At the RPBE level, the Si dangling bond with one Ge, one O and one Si neighbour near the interface of HfO2/SiO2 on (001)-oriented Si0.75Ge0.25 strained to Si (0.6 Å into the Si0.75Ge0.25 from interface 1, the upper (001) face of Si0.75Ge0.25 against SiO2, total charge 0, reaction: Si• + H2 → Si-H + H) (remark: one path at one site in one model; the released atom ends up bonded, not free; the same calculation in HSE06 missed its lab check) shows an EIS − E(DB⁰) − E(H2, gas) of 0.39 eV, an ETS − E(DB⁰) − E(H2, gas) of 1.15 eV and a reaction energy for infinitely separated reactants and products of 1.28 eV. According to optB88-vdW//rev-vdW-DF2, the (201) surface of PtSi in Pnma (outer planes as cut: Si/Si/Pt/PtSi at depths of 0.0/0.3/0.6/0.9 Å, axes: 5.7 × 3.6 × 6.0 Å) (remark: not checked against measurements) has an electron work function of 5.0 eV. Measurements on PtSi (Pnma) find a work function of 5.4 eV (approximate mid-value of reported values). At the ωB97X-D3(BJ) level, gaseous SnCl2(CO)⁺ (doublet, cation of: carbonyldichlorotin) shows a Hirshfeld charge on Sn of 0.76 e, a q_Hirshfeld per Cl atom of -0.01 e, a Hirshfeld (stockholder) charge of bound CO of 0.27 e, a Hirshfeld atomic spin population of tin of 0.56, a Hirshfeld atomic spin population of each Cl of 0.20 and a Hirshfeld spin density on the CO ligand of 0.04. At the PBE0-D3(BJ)//ωB97X-D3(BJ) level, the gas-phase dissociative ionization e⁻ + WCp2H2 → WCpH2⁺ + Cp + 2 e⁻ (remark: not checked against measurements) shows a thermochemical onset at 0 K of 12.18 eV. According to r2SCAN+rVV10, the reaction In(CH3)3(g) + H* → In(CH3)2* + CH4(g) (exchange with a surface group; the molecule's C atom bonds to the surface group's H atom, and the rest of the molecule stays on the surface) at a surface N adatom on AlN(0001) 2×2 (N adatoms, H-covered) (1.00 nm² surface cell) has a d(C–H) at the TS (bond formed) of 1.45 Å, a transition-state interatomic distance of the In–C bond broken in the reaction of 2.46 Å, a transition-state interatomic distance of the N–H bond broken in the reaction of 1.33 Å and a lower bound on the size of the imaginary frequency along the reaction coordinate at the TS of 1420 1/cm. According to rev-vdW-DF2, CH3C(C)N adsorbed on Mo(321) (remark: this method missed its lab check) has a ΔEf (vs. CH4(g), NH3(g), H2(g)) of 1.51 eV. At the r2SCAN+rVV10 level, a Hf atom (in C6H20HfN3O3Sn; bonded to 3 O and N, and to 2 O of the surface) of the adsorbed product of the step Hf-O-H* + Sn(NMe2)4 → Hf-O-Sn(NMe2)3* + HNMe2 (earlier: HfCl4 binds at O-H and loses Cl as HCl, then H2O replaces the grafted group's Cl with OH, releasing HCl (three times)) on α-cristobalite SiO2(101) surface with 4.9 single silanol groups per nm² (adsorbate coverage of 0.61 per nm²) (remark: the product may have lower forms) shows a shortest Hf–O bond of 1.94 Å, a longest Hf–O bond length of 2.07 Å, a d_Hf-N of 2.51 Å, a shortest adsorbate–surface Hf–O distance of 1.96 Å, a longest Hf–O(surf) bond length of 2.38 Å and a z − z(top heavy atom of the adsorbate-free surface) of 1.3 Å. At the r²SCAN level, a Zn atom (bonded to 5 O; to 6 O without the defect; 2.55 Å from the defect) at interstitial H (charge -1; as H on metal; nearest metals Zn at 1.6 Å, In at 2.1 Å, Zn at 2.6 Å, Zn at 2.7 Å and Zn at 3.1 Å) in amorphous InGaZnO_x (In/Ga/Zn molar ratio 3/1/2) (remark: not checked against measurements; a learned potential made the glass; usually not the lowest form at this charge; without the cell's charged background, about 0.2 eV higher per unit of positive charge; with the core hole its sign may differ) shows a ΔEB(Zn 1s, initial state) with respect to the pristine-film Zn average of -0.22 eV and a Zn 1s binding energy shift without final-state effects, relative to the same atom in the absence of the defect of 0.12 eV. At the RPBE//rev-vdW-DF2 level, SiH2 adsorbed on Si-terminated hexagonal MoSi2(10-11) (remark: the same calculation in rev-vdW-DF2 missed its lab check; some starts fell apart, so it may be short-lived) shows a formation energy ΔEf with respect to gaseous SiH4 and H2 of -0.36 eV. At the CCSD(T)//ωB97X-D3(BJ) level, gaseous InH2(NEtMe) (name: (ethylmethylamido)dihydridoindium) (remark: not checked against measurements) shows an IE_v of 7.92 eV, an AIE of 7.41 eV, an adiabatic electron affinity of 0.46 eV and a vertical photodetachment energy of the anion of 1.17 eV. According to ωB97M-V//ωB97X-D3(BJ), the reaction GeCl4(g) + SiH4(g) → GeCl3SiH3(g) + HCl(g) (remark: not checked against measurements) has a Δ‡H at 298 K (singlet PES, referenced to separated reactants) of 243.9 kJ mol⁻¹. According to LDA + Kubo-Greenwood on PBEsol geometries, a random distribution of Pd on the Al sublattice of cubic PdAl in P213 (12% of Al sites, equivalent to 6.2 per 100 total lattice sites, no thermal vibrations, isotropic average) (remark: not checked against measurements) has a ρ_res of 55.2 μΩ cm and a residual resistivity per unit defect concentration of 8.8 μΩ cm per % of sites. According to LDA, wurtzite Al0.75Sc0.25N with 16.7% La on the cation sublattice ((0001) epitaxial film, +1% biaxial strain, alloy modeled by one Al28Sc12La8N48 SQS) (remark: the same calculation in r2SCAN+rVV10 missed its lab check) has an ε∞ perpendicular to c of 6.24 and a high-frequency relative permittivity ε∞ along c of 6.37. According to optB88-vdW//rev-vdW-DF2, CH3CCH2(ads) on NiSi(111) with Ni/Si termination (remark: the same calculation in rev-vdW-DF2 missed its lab check) has a formation energy ΔEf with respect to gaseous CH4 and H2 of 1.35 eV. According to DD-PBE0 on r2SCAN geometries, a single Ca impurity in carbon-doped silicon oxide (SiCOH) with 25% CH2 bridging (net charge +2, Fermi energy at midgap, cell average over ground-state sites) (remark: not checked against measurements; the glass is a bond-switching model) has a solution energy referenced to the isolated Ca atom of -3.14 eV. According to transition-state theory on HSE06-D3(BJ)//r2SCAN+rVV10, the reaction Si2H6(g) → Si2H5* + H* (dissociative adsorption) at two neighbouring rebonded atoms at a step's foot (bare Si and bare Si) on rebonded SB steps on clean Si(001)-(2×1) (4.73 nm² surface cell) (remark: r2SCAN+rVV10 missed its lab check on barriers; the steps were kept buckled, though a level form with spins is lower in some methods) has a log10(rate/s⁻¹) per free site from the gas at 1 Torr, 1000 °C of 4.3.